Crystal & Space group & System & Functional & Remark & Highest Γ-point phonon frequency [cm-1] \\
\hline
rhombohedral intermetallic Y$_{2}$ZnPt$_{3}$ & R$\bar{3}$m, no. 166 & fixed Y$_{2}$ZnNi$_{3}$ cell & HISS & without LO-TO splitting & 335 \\
orthorhombic Al$_{4}$P$_{3}$Sb & Amm2, no. 38 & uniaxial strain ∥ [100]: -3.6% & r2SCAN & without LO-TO splitting & 437 \\
orthorhombic scandium gallium aluminum nitride ScGaAl$_{2}$N$_{4}$ & Cmmm, no. 65 & biaxial ε$_{∥}$ = +2%, (100) plane & r2SCAN & without LO-TO splitting & 733 \\
orthorhombic intermetallic HfNbFe & Imma, no. 74 & fixed TaNbFe cell & PBEsol & without LO-TO splitting & 358 \\